Simulation summary

bare GaN(0001̄)-2×2 surface with Ga adatoms, reaction B(C2H5)3(g) → B(C2H5)2* + C2H5* (dissociative adsorption; B(C2H5)2 goes to the N rest atom and C2H5 to the Ga adatom) at an adatom and the nearest rest atom (bare Ga and bare N), surface supercell of 1.05 nm² by r2SCAN+rVV10 => ZPE(TS) − ZPE(adsorbed state) -0.02 eV, ZPE(TS) − ZPE(separated reactants) -0.08 eV, ZPE contribution to the adsorption energy of the precursor state before reaction -0.06 eV, change in the product's energy relative to the separated reactants on including ZPE -0.01 eV
W(110) with 0.9×10¹⁴ F/cm² on its terrace, etch step *WF5 + *F → WF6(g) (the W is an adatom, and takes F from the terrace), cell area 1.13 nm² by r2SCAN+rVV10 (remark: its electronic state is in doubt; the initial surface has a lower form; the saddle may be that of another motion) => ZPVE correction to the reaction barrier 0.02 eV
a-SiO₂ surface with an areal OH density of 4.1 × 10¹⁴ cm⁻², reaction O-H* + O-B(NMe2)2* → (O)2B(NMe2)* + HNMe2 (later ligand exchange; following O-H* + B(NMe2)3 → O-B(NMe2)2* + HNMe2; the grafted B is bonded to one O of the surface), simulation cell of area 1.45 nm² by r2SCAN+rVV10 (remark: one patch of a glass that a learned potential made) => zero-point vibrational energy correction to the activation barrier 0.03 eV, zero-point vibrational energy correction to the reaction energy with the products separated -0.03 eV
Si(100) (2×1) surface with two H per dimer, one on each dimer atom, reaction Si-H* + Ni(iPr-amd)2 → Si-Ni(iPr-amd)* + HiPr-amd (ligand exchange on a hydrogen-ended surface; iPr-amd = N,N'-diisopropylacetamidinato), surface supercell of 1.18 nm² by r2SCAN+rVV10 (remark: crowded by its periodic images) => ZPE(TS) − ZPE(adsorbed state) -0.08 eV, ZPE(TS) − ZPE(separated reactants) -0.06 eV
germanium (100) surface in the 2×1 reconstruction with one hydrogen atom at each end of every dimer, etch step (*Ge)2(*GeH)Ge• + CF4(g) → (*Ge)2(*GeH)GeF + CF3(g) (the dangling bond taking F from CF4), in-plane cell area of 1.28 nm² by r2SCAN+rVV10 => zero-point vibrational energy (ZPVE) correction to the barrier height from the adsorbed state -0.08 eV, ΔZPE (separated reactants → TS) -0.07 eV, zero-point contribution to the adsorption energy of the reactant 0.01 eV, change in zero-point energy from isolated reactants to isolated products -0.07 eV
clean InN (101̄0), reaction SiH4(g) → SiH3* + H* (dissociative adsorption; SiH3 goes to the In atom and H to the N atom) at two top atoms that face each other across a trough (bare In and bare N), surface supercell of 1.61 nm² by r2SCAN+rVV10 => ZPE(TS) − ZPE(adsorbed state) -0.11 eV, ZPE(TS) − ZPE(separated reactants) -0.07 eV, ZPE contribution to the adsorption energy of the precursor state before reaction 0.04 eV
β-Si₃N₄ (0001) surface with NH₂ and NH densities of 6.0 and 6.0 nm⁻², respectively, reaction N-SiH(NMe2)2* + NH2 → N-SiH(NH2)(NMe2)* + NMe2 (ligand's substitution by a radical; following N-H* + SiH(NMe2)3 → N-SiH(NMe2)2* + HNMe2; the grafted Si is bonded to one NH of the surface), surface supercell of 1.50 nm² by r2SCAN+rVV10 (remark: an electron probably moves on adsorption; the surface has already gained unpaired spins) => ZPE(TS) − ZPE(adsorbed state) -0.04 eV, ZPE contribution to the adsorption energy of the precursor state before reaction 0.18 eV
adsorbate-free InAs(001)-β2(2×4), reaction Ga(CH3)3(g) → Ga(CH3)2* + CH3* (dissociative adsorption; Ga(CH3)2 goes to the As atom and CH3 to the In atom) at a threefold atom at the trench's edge and the dimer atom that it bears (bare In and bare As), surface supercell of 2.96 nm² by r2SCAN+rVV10 => ZPE(TS) − ZPE(adsorbed state) 0.00 eV, ZPE(TS) − ZPE(separated reactants) 0.05 eV, ZPE contribution to the adsorption energy of the precursor state before reaction 0.04 eV, change in the product's energy relative to the separated reactants on including ZPE 0.04 eV
glassy AlOF, ligand transfer F* + AlCl3 → Cl* + AlFCl2, which hands Cl to a top Al atom (originally bonded to 4 F and 2 O), cell area 1.39 nm² by r2SCAN+rVV10 (remark: one site of one small amorphous model; the saddle covers only part of the step; the saddle may be that of another motion; the starting site has a lower form) => ΔE_ZPE for the barrier measured from the adsorbed state 0.01 eV, ΔZPE of the transition state relative to the separated reactants 0.05 eV
adsorbate-free GaAs(001)-β2(2×4), reaction PH2C(CH3)3(g) → PHC(CH3)3* + H* (dissociative adsorption) at the two atoms of one dimer (bare As and bare As), topmost dimer, cell area 2.55 nm² by r2SCAN+rVV10 (remark: the adsorbed state is at another site) => ZPE(TS) − ZPE(adsorbed state) -0.05 eV, ZPE contribution to the adsorption energy of the precursor state before reaction 0.02 eV
Ti(0001) with 7.6×10¹⁴ F/cm² on its terrace, etch step *TiF3 + *F → TiF4(g) (the Ti is an adatom, and takes F from the terrace), cell area 1.19 nm² by r2SCAN+rVV10 (remark: r2SCAN+rVV10's magnetism here may be an artefact) => ZPVE correction to the reaction barrier -0.01 eV, zero-point contribution to ΔE_rxn to the separated products -0.01 eV